Carbon at the magnesium position in rocksalt magnesium monoxide (charge state +2, C relaxed off-center) was studied in DFT-r2SCAN, where its C off-site displacement Δr equals 0.95 Å. Within DFT-r2SCAN, C on O's site in beta-Ga2O3 (space group C2/m) (threefold (two tetrahedral Ga neighbors) O site, neutral, C relaxed off the site) is found to have a C off-site displacement Δr of 0.58 Å.